Calculated properties

amorphous gallium zinc oxide with an atomic Ga:Zn ratio of 1:5, Zn atom (bonded to 4 O; 3.23 Å from the defect) at an O vacancy (charge 0; the missing O was bonded to 1 Ga and 2 Zn; nearest metals Ga at 1.5 Å, Zn at 1.5 Å, Zn at 2.2 Å, Zn at 3.2 Å and Zn at 3.6 Å)
functional: LAK on r²SCAN geometries
remark: such values missed their lab check; a learned potential made the glass
zinc-67 quadrupolar coupling C_Q: -24.2 MHz

F-covered α-cristobalite SiO2(101) (4.9 F atoms/nm²), recoil ejection of SiF from the surface, kick 50° from the outward normal at a random open azimuth to the group SiF as a whole, which has 3 Si-O bonds to the surface and whose Si lies 1.45 Å below the highest atom, 1.63 nm² cell at 0 K
functional: r2SCAN
pre-kick mean Si-O bond length to the surface: 1.61 Å
r(Si–F) within the group, before the kick: 1.57 Å
Q_Bader(group) before recoil: 2.41 e
Bader effective charge of the struck silicon atom before momentum transfer: 3.24 e
avg. Bader charge (bonded O neighbors, pre-kick): -1.62 e

zinc-blende AlAs (F-43m), Be on Al's site next to a vacancy of As, charge 0, atom: Al with 3 As at 2.46 to 2.50 Å, 2.2 Å from the defect
functional: r²SCAN ΔSCF
remark: such values missed their lab check, which had only other elements; one k-point can split like atoms by about 0.3 eV
Al 2p core-level binding energy shift from the defect-free crystal: 0.12 eV
initial-state Al 2p binding-energy shift with respect to the pristine crystal: 0.48 eV
screening contribution to the Al 2p binding-energy shift with respect to the pristine crystal: -0.36 eV

monoclinic hafnium oxide (P2_1/c, monoclinic), zirconium incorporated on the hafnium sublattice adjacent to calcium incorporated on the hafnium sublattice, charge -1, spin 1/2, about C1 symmetry, nucleus: Hf with 7 O at 2.04 to 2.24 Å, 3.2 Å from the atom with the most spin
functional: r²SCAN on HSE06 geometries
remark: this charge is never the stable one; the isotropic part lacks core polarization
isotropic component of the ¹⁷⁷Hf hyperfine tensor: -6.32 MHz
¹⁷⁷Hf dipolar HFC A_dip (A∥ = A_iso + 2A_dip): -0.26 MHz

acid hydrolysis of the Si–N bond in the silicon nitride cluster model Si(NH2)2(OH)-NHSiH3 by H3O⁺ in aqueous solution, cluster-continuum, 1 added explicit waters, etchant at 1 M, addition–elimination via an adduct
functional: LC-ωPBE-D3(BJ)/SMD//B3LYP-D4
remark: this method missed its lab check; the change with temperature is unreliable; probably overstates the barrier, as another protonated group would leave first; with so few waters the barrier may be far off; ωB97M-V's Si-N barriers are far below those from measured etch rates
log10 of the Eyring rate constant per bond (s⁻¹) at 80 °C and 1 M etchant: -1.2
log10 of the Eyring rate constant per bond (s⁻¹) at 160 °C and 1 M etchant: 1.1

Si0.5Ge0.5(100) with every Si–Ge dimer saturated by OH (on Si) and H (on Ge), adjacent dimers in a row oppositely oriented, surface O atom (bonded to H, and to Al of the adsorbate; accepting an H bond from O; 0.9 Å above the adsorbate-free surface's top heavy atom) beside reacted AlEt3 (split into C4H11AlO (with OH from the slab, with no bond to the surface) and C2H5 (on Si)), surface coverage 0.82 nm⁻²
functional: r²SCAN on r²SCAN+rVV10 geometries
remark: one random arrangement of the alloy; other products may be lower
ground-state Bader charge of O: -1.46 e
Bader charge on O in the core-hole state, including the charge of the hole: -0.88 e

amorphous La2O3, reaction La-O + NH3 → La-NH2 + H-O of one molecule with one La-O bond, at one 2.46 Å bond picked as typical, with the attacked La bonded to 7 O, and the leaving O to 4 La at angles of 104°, 106° and 135° to the bond, at the transition state
functional: r²SCAN+rVV10
remark: a learned potential made the glass; other bonds change too; the attacked bond doesn't fully break
imaginary vibrational frequency with the remaining glass atoms frozen: 955 cm-1
La–O distance (attacked atom to leaving atom): 2.50 Å
r(La_attacked–N_molecule): 2.95 Å
distance d(N–H) between the molecule's N and the H being transferred: 1.30 Å
O(leaving)–H(transferred) distance: 1.26 Å

amorphous In-Ga oxide (In:Ga = 1:1), O atom (bonded to 2 In and 1 Ga; 3.88 Å from the defect) at interstitial H (charge -1; as a hydroxyl; nearest metals Ga at 2.6 Å, In at 2.6 Å, In at 2.6 Å, Ga at 3.1 Å and In at 3.2 Å)
functional: r2SCAN
remark: such values missed their lab check; a learned potential made the glass; it may ionize in a larger cell; metals trap two of the electrons, and in HSE06 such forms are almost never as stable as charge +1; includes a lasting rearrangement of the glass
¹⁷O quadrupolar coupling constant C_Q: 4.42 MHz
electric-field-gradient (EFG) asymmetry η: 0.31

unsupported (010) nanosheet comprising 6 cationic layers of orthorhombic Pca21-ZrO2, polarization along c, 2×1 supercell of 54 Å², unpassivated, 1 La on Zr sites plus 1 H_i, dopants in the first subsurface cation layer
functional: PBEsol on r²SCAN+rVV10 geometries
remark: the same calculation in r2SCAN+rVV10 missed its lab check; the doped film is only metastable with the dopants in the middle
dopant segregation energy (mid-film reference, negative when segregation is favored): -0.561 eV per La

sapphire (alumina), vanadium incorporated on the aluminum sublattice, charge state -1, 3 unpaired electrons
functional: r²SCAN + T-matrix
remark: not checked against measurements; the defect's scattering is probably a little low; a charged defect's resonance can depend on the cell's size; leaves out scattering by the defect's spin or reorientation
minimum resonant phonon-scattering frequency, sharp or broad, from the phase shifts δ(ω): 11 THz

Ta(CH3O)5(NH2)* decomposition to Ta(CH3O)5* and NH2* over the N-terminated (10-11) facet of epsilon-TaN
functional: RPBE//rev-vdW-DF2
activation energy (Ea) relative to the adsorbed reactant state: 0.31 eV

Ga vacancy near the Si3N4 interface on both polar faces of Al0.25Ga0.75N, d = 3.9 Å from interface 2 into Al0.25Ga0.75N, (000-1) N-face of Al0.25Ga0.75N abutting Si3N4, NN: 4 N
functional: HSE06
remark: one site in one model; a nearby site is lower; a lower state of another sort isn't counted; this method missed its lab check
effective correlation energy U for defect charge q = 0: 0.59 eV

elementary step Al(CH3)Cl2* + * → AlCl2* + CH3* on Rh(100)
functional: optB88-vdW//rev-vdW-DF2
remark: the same calculation in rev-vdW-DF2 missed its lab check; the saddle is mainly another motion than the bond's breaking
activation energy (Ea) relative to the adsorbed reactant state: 0.10 eV
transition-state energy referenced to the vapour-phase reactant: -2.23 eV

amorphous indium gallium oxide with an atomic In:Ga ratio of 3:1, O atom (bonded to 3 In and 1 Ga; 2.36 Å from the defect) at interstitial H (charge -1; as H on metal; nearest metals In at 1.8 Å, In at 1.9 Å, Ga at 2.8 Å, In at 3.1 Å and In at 3.4 Å)
functional: HSE06 on r²SCAN geometries
remark: such values missed their lab check; a learned potential made the glass; usually not the lowest form at this charge
¹⁷O quadrupolar coupling constant C_Q: 3.08 MHz

a Ge vacancy with added 2 H near the interface of pseudomorphic Si0.5Ge0.5 on Si(001), 3.5 Å into the Si0.5Ge0.5 from interface 1
functional: HISS
remark: one site in one model; the same calculation in HSE06 missed its lab check
energy of the 0/-1 transition level relative to the valence-band edge of Si0.5Ge0.5: 0.60 eV

zinc orthostannate (P4_122, tetragonal), rhenium incorporated on the tin sublattice
functional: DD-RSH-CAM
nearest-neighbor Re-O distance (charge state 0): 2.00 Å
off-centre displacement of the Re atom at charge 0: 0.03 Å

wurtzite gallium nitride (P6_3mc, hexagonal), zinc incorporated on the gallium sublattice adjacent to fluorine incorporated on the nitrogen sublattice, charge 0, spin 1/2, about C1 symmetry, nucleus: Ga with 3 N at 1.95 to 1.96 Å, with the most spin
functional: r²SCAN on HSE06 geometries
remark: this charge is never the stable one; the isotropic part lacks core polarization; in a test radical the isotropic part was over 25% off the all-electron value
isotropic hf interaction constant a of ⁶⁹Ga: 2231 MHz
axial hyperfine coupling constant b of ⁶⁹Ga (with A∥ = a + 2b): 86.6 MHz

amorphous In-Zn oxide (In:Zn = 2:1), O atom (bonded to 3 In and 1 Zn at 2.03 to 2.38 Å), defect-free, quenched sample 3
functional: HSE06 on r²SCAN geometries
remark: such values missed their lab check; a learned potential made the glass
¹⁷O quadrupolar coupling constant C_Q: 2.40 MHz

diniobium nitride (P-31m, trigonal), indium incorporated on the nitrogen sublattice, lowest-energy inequivalent site
functional: RPBE on r²SCAN geometries
remark: not checked against measurements
dissolution energy of In with bulk In and N2 as reference states: 8.79 eV

Zn substituting for Ir at the Σ5 (310)[001] symmetric tilt grain boundary in CsCl-type IrAl, substituting on the most open Ir site, one solute atom per 0.85 nm²
functional: r2SCAN
remark: not checked against measurements
energy of the segregated solute minus that of the solute on a substitutional site in bulk IrAl: -0.69 eV

Sc-substituted wurtzite ZnO (cation-site fraction 12.5%) with compensating cation vacancies (cation-site fraction 6.25%), fully relaxed, single Zn39Sc6O48 SQS
functional: PBEsol
remark: the same calculation in r2SCAN+rVV10 missed its lab check
ε∞ (E ⊥ c): 4.53
ε∞ parallel to c: 4.61

diamond cubic silicon, carbon interstitial adjacent to substitutional tin, spin state with total moment 0 μB for defect charge 0 and 1 μB for defect charge -1
functional: DD-r²SCAN
remark: from an extrapolated curve; such barriers missed their lab check, and real ones can be far lower
classical barrier for hole capture at charge state -1 (configuration-coordinate diagram): 1.57 eV

Pd monomer on Ag(111), unreacted with the surface
functional: r²SCAN+rVV10
remark: this method missed its lab check
atomic binding energy to the surface, referenced to the atom in vacuum (positive if bound): 3.07 eV

silicon carbodiimide nitride (Aea2, orthorhombic), iron incorporated on the carbon sublattice
functional: HSE06
remark: this method missed its lab check
most positive stable charge: 1 e

antimony telluride, recoiling Te atom, tetradymite-type host, struck atom bonded to 3 Sb, 140-atom supercell, 0 K, lattice from r2SCAN+rVV10, kick about 3° from [0001], 53° from a neighbour bond, straight-line path 2.3 Å from the Te atom 3.8 Å ahead, one MD trajectory after a 11.9 eV recoil
functional: r²SCAN molecular dynamics
recoil atom kinetic energy after 7.85 fs: 11.61 eV
recoil atom kinetic energy after 10.54 fs: 11.37 eV
recoil atom kinetic energy after 16 fs: 10.69 eV
recoil atom kinetic energy after 24.58 fs: 9.32 eV
recoil atom kinetic energy after 37.08 fs: 7.46 eV
recoil atom kinetic energy after 54.73 fs: 5.78 eV

Al2 Sc1 (Fd-3m, cubic), free-standing 1.19 nm diameter [110] nanowire, 33 atoms per unit cell, composition Al22Sc11
functional: RPBE on rescaled r²SCAN geometries
remark: this method missed its lab check on elements' work functions
workfunction ϕ: 3.78 eV

hydroxylated bixbyite In2O3(111) (3.4 bridging OH nm⁻²), reaction O-SnI3* + H2O → O-SnI2(OH)* + HI (co-reactant's ligand exchange; following O-H* + SnI4 → O-SnI3* + HI; the grafted Sn is bonded to one O and one OH of the surface), cell cross-section 1.78 nm² parallel to the surface
functional: r²SCAN+rVV10
difference in zero-point energy between the transition state and the adsorbed state: -0.16 eV
change in the transition-state energy on including ZPE, versus separated reactants: -0.05 eV
zero-point energy correction to the adsorption energy before reaction: 0.12 eV
ΔZPE of reaction (separated reactants → separated products): -0.06 eV

hafnon (hafnium silicate), hydrogen interstitial adjacent to yttrium incorporated on the hafnium sublattice, charge +1, spin 1/2, about C1 symmetry, nucleus: Si with 4 O at 1.60 to 1.68 Å, 1.68 Å from the atom with the most spin
functional: DD-PBE0 on HSE06 geometries
remark: the isotropic part lacks core polarization
isotropic part of the ²⁹Si hyperfine tensor: 22.2 MHz
²⁹Si dipolar hyperfine coupling T (A∥ = a_iso + 2T): -0.76 MHz

aqueous conversion of [Bi(CH3N5)2(OH)2(H2O)]⁺ (roughly square pyramidal, singlet, ligand bound by 2 ring N, protonated at ring N ×2) to [Bi(CH3N5)2(OH)2]⁺ (seesaw, singlet, ligand bound by 2 ring N, protonated at ring N ×2), balanced by liquid water; ligand, in any protonation state: 5-aminotetrazolate
functional: ωB97M-V/SMD//B3LYP-D4 with no outer waters
remark: not checked against measurements
ΔG⦵ at 25 °C: -7.9 kJ/mol

monoclinic ZrO2 (P21/c), Os on Zr's site, charge +3, spin 1/2, about C1 symmetry, nucleus: O with 1 Os at 1.94 Å and 3 Zr at 2.28 to 2.49 Å, 1.94 Å from the atom with the most spin
functional: HSE06
isotropic ¹⁷O HFCC: -6.26 MHz
axial component of the ¹⁷O hyperfine tensor, (A∥ − A_iso)/2: -16.1 MHz
e²qQ/h for ¹⁷O: -6.85 MHz
EFG asymmetry (Vxx − Vyy)/Vzz: 0.39
N↑ − N↓ in the atom's Voronoi cell: 0.081 electrons
site-projected net spin of s character (PAW sphere): 0.001 electrons

amorphous indium zinc oxide with an atomic In:Zn ratio of 1:3, Zn atom (bonded to 4 O; 3.53 Å from the defect) at interstitial H (charge +1; as a hydroxyl; nearest metals Zn at 2.3 Å, Zn at 2.4 Å, In at 2.7 Å, Zn at 2.9 Å and Zn at 3.2 Å)
functional: r2SCAN
remark: not checked against measurements; a learned potential made the glass; includes a lasting rearrangement of the glass; without the cell's charged background, about 0.2 eV higher per unit of positive charge; with the core hole its sign may differ
initial-state chemical shift of the Zn 1s binding energy from its mean in the defect-free film: -0.26 eV
initial-state Zn 1s core-level binding energy shift relative to the same atom in the defect-free structure: 0.06 eV

Ta-O bond breaking by acid hydrolysis (H3O⁺, aqueous) in the TaO(OH)2-OTaO(OH)2 cluster model of Ta2O5, microsolvated by 3 additional H2O, c(etchant) = 1 mol/L, bond hydrolysis
functional: LC-ωPBE-D3(BJ)/SMD//B3LYP-D4
remark: this method missed its lab check; the change with temperature is unreliable; the metal has fewer neighbors than in many solids, so may react far more easily than its film; the metal may hold too few waters; ωB97M-V's barriers on metals are below measured ones; forms with a further bridge, which can be much lower, were left out
log10 of the Eyring rate constant per bond (s⁻¹) at 80 °C and 1 M etchant: 2.6
log10 of the Eyring rate constant per bond (s⁻¹) at 160 °C and 1 M etchant: 4.4